First-principles data

- trigonal SnSi<sub>5</sub>Ge<sub>6</sub> (space group P3m1), V<sub>Ge</sub>[0] (site 4 of 6), 36 atoms per supercell: GGA-PBE calculated gap between the highest occupied and lowest unoccupied levels 0.000 eV
- rhombohedral SnPb<sub>3</sub>Te<sub>4</sub> (space group R3m): GGA-PBEsol calculated gap between the highest occupied and lowest unoccupied levels 0.000 eV
- CdH<sub>2</sub>O<sub>2</sub>, N<sub>O</sub> in a sheet, sublattice concentration 1/14: HSE06+D3(BJ) calculated gap between the highest occupied and lowest unoccupied levels 1.641 eV, largest local spin magnetic moment μ<sub>spin</sub> 0.545 μ_B
- monoclinic ordered Ga<sub>1.5</sub>Al<sub>1.5</sub>NP<sub>2</sub> (space group Cm), Cd<sub>Al</sub> (site 3 of 3), doped with 16.7% cadmium: LAK calculated gap between the highest occupied and lowest unoccupied levels 0.000 eV
- trigonal ordered Sn<sub>0.0625</sub>Ge<sub>0.9375</sub> (space group P3m1), Sb<sub>Ge</sub> (site 5 of 15), sublattice concentration 1/45: r2SCAN meta-GGA calculated gap between the highest occupied and lowest unoccupied levels 0.000 eV
- Cd2HgZnTe4 (space group P3m1), As substituting for Te (next to 3 Hg and 1 Zn), 1 in 16: GGA-PBEsol calculated gap between the highest occupied and lowest unoccupied levels 0.000 eV
- Sr2InAl7 (space group C2), neutral Sr vacancy, 30-atom cell: vdW-DF-C09 calculated gap between the highest occupied and lowest unoccupied levels 0.000 eV
- HfPtSi (space group Pnma), Ti substituting for Hf, 1 in 8: GGA-PBE calculated gap between the highest occupied and lowest unoccupied levels 0.000 eV
- rhombohedral Ge<sub>7</sub>Si<sub>5</sub> (space group R3), N<sub>Ge</sub> (next to 3 Ge and 1 Si), doped with 14.3% nitrogen: GFN1-xTB (tight binding) calculated gap between the highest occupied and lowest unoccupied levels 0.000 eV
- monoclinic PtPdSe<sub>2</sub>S<sub>2</sub> (space group P2<sub>1</sub>), V<sub>Pt</sub>[0], 24 atoms per supercell: rev-vdW-DF2 calculated gap between the highest occupied and lowest unoccupied levels 0.000 eV
- Ge9Si (space group R3m), neutral Ge vacancy (site 5 of 9), 40-atom cell: GFN1-xTB (tight binding) calculated gap between the highest occupied and lowest unoccupied levels 0.000 eV
- zinc-blende gallium antimonide, Sn<sub>Ga</sub>, doped with 25% tin: MS2 calculated gap between the highest occupied and lowest unoccupied levels 0.000 eV